DFT results

Within r2SCAN, La2NS (space group R-3m) is found to have a ρλ figure of merit along the worst transport axis of 20.3 ×10⁻¹⁶ Ω m².
AgBi5S8 (space group F-43m) was studied in r2SCAN+rVV10, where its energy above the hull (EAH) equals 65 meV/atom, its cohesive energy equals 3.25 eV/atom, its density ρ equals 6.06 g/cm³ and its formation energy per atom including spin-orbit coupling equals -0.237 eV/atom.